Calculated properties

Compound; Symmetry; Functional; Remark; Excess enthalpy over a mechanical mixture of R3m HgIn4Sb4Se and R3m ZnIn4Sb4Se [meV/atom]
HgIn8Sb8Se2Zn; Cm, monoclinic; PET-OMat-S+D3(BJ) (machine-learned potential); doubtful; -4.162